A neutral S vacancy in a sheet of Ni2SeS3 (36-atom cell) was studied in HSE06, where its height difference Δz between the highest and lowest atoms equals 2.742 Å, its mean radial displacement of the defect's first coordination shell (positive outward) equals 0.049 Å and its largest host-atom relaxation distance equals 0.091 Å.

Within HSE06, a (100)-oriented NbRbCs2OF5 surface (I4mm, no. 107) (9.9 Å slab) is found to have a vacuum work function of 1.76 eV.

a (100)-oriented TaAsO5 surface (P4/n, no. 85) (10.0 Å slab) was studied in PBEsol, where its CBM depth below vacuum equals 5.39 eV.

a (11-20)-oriented SnNi2Sb surface (P-6m2, no. 187) (5.9 Å slab) was studied in vdW-DF, where its vacuum work function equals 4.28 eV.

Within PBEsol, S substituting for Te in Nb3Te (Pm-3n) (1 in 16) is found to have a density of states within about 0.4 eV of the Fermi energy of 0.535 states/eV per atom.

Within HSE06+D3(BJ), a sheet of InGaSe3 (Cmc21) (1 layer) is found to have a computed lowest direct band-gap energy E_dir of 2.232 eV and a harmonic average of the effective mass of holes over crystal directions of 0.511 m_e.

A neutral In vacancy (next to 1 As, 2 P and 1 Sb) in ordered InP0.75As0.125Sb0.125 (Amm2, no. 38) (supercell of 32 atoms) was studied in PBEsol+D3, where its computed energy separation between the highest filled and lowest empty states equals 0.000 eV.

Within GAM, substitutional Sb on the As site (site 1 of 2) in a sheet of As3Se4 (1 out of 12) (remark: doubtful: it includes the strain energy of another functional's geometry) is found to have a substitution energy of -0.43 eV.

Within PBEsol, Hf3Zr3CoSb2 (P-62m) is found to have a density of states within about 0.4 eV of the Fermi energy of 0.814 states/eV per atom.

Within r²SCAN, a (0001)-oriented Ni2PtGe4 surface (R-3m, no. 166) (16.9 Å slab) is found to have a mean nearest-neighbour distance of 2.420 Å, a geometric slab thickness excluding atomic radii of 14.98 Å and a shortest interatomic distance d_min of 2.312 Å.

Within PBEsol, a (100)-oriented ordered Cd0.25Zn0.75O surface (I-42m, no. 121) (9.4 Å slab) is found to have a CBM depth below vacuum of 6.05 eV.

Within PBEsol, HfPb5BaO8 (Immm, no. 71) is found to have a volume per atom of 18.1 Å³/atom.